DFT results

The band of the Si-Cl stretch of Cl bonded to Si (mixed with the motion of the slab's own bonds; one mode per cell) at the reacting site before the step Cl* + H* → HCl(g) (at neighbouring atoms of two dimers in one row (Si-Cl and Sn-H)) on otherwise clean Si(001)-2×1 (2.4 nm² cell) was studied in rev-vdW-DF2 (remark: not checked against measurements), where its infrared intensity per cell for polarization perpendicular to the surface equals 27 km/mol.

Within DFT (PBEsol), the band of the twist of CH2 bonded to C and Si (mixed with the rock of CH3 bonded to C; the higher in wavenumber of 2 such; one mode per cell) at the reacting site after the step N-H* + Si(nPr)Cl3 → N-Si(nPr)Cl2* + HCl on β-Si₃N₄(0001) with NH₂ and NH coverages of 6.0 and 6.0 nm⁻² (supercell cross-section 1.5 nm²) (remark: not checked against measurements; the product may have lower forms; rough, from few k-points) is found to have an integrated IR absorption intensity per cell, summed over both in-plane polarisations of 11 km/mol.

Within DFT (PBEsol), the band of the C-H stretch of CH bonded to two C and Hf (8 modes per cell) at the reacting site after the step O-H* + Hf(MeCp)2Me(OMe) → O-Hf(MeCp)2(OMe)* + CH4 on α-cristobalite SiO₂(101) with a single-silanol density of 4.9 nm⁻² (supercell cross-section 1.6 nm²) (remark: not checked against measurements; the product may have lower forms) is found to have an infrared intensity per cell for polarization perpendicular to the surface of 22 km/mol.

The band of the bend of OH bonded to two Al (mixed with the bend of OH bonded to two Al and Hf; the 3rd highest in wavenumber of 4 such; 5 modes per cell) at the reacting site after the step O-H* + O-HfCl3* → (O)2HfCl2* + HCl (earlier: HfCl4 binds at O-H and loses Cl as HCl) on OH-terminated α-Al₂O₃(0001) with 15.3 bridging OH nm⁻² (supercell cross-section 1.4 nm²) was studied in rev-vdW-DF2 (remark: not checked against measurements; the product may have lower forms; less sure, as it couples to atoms that were held), where its infrared intensity per cell for polarization perpendicular to the surface equals 43 km/mol.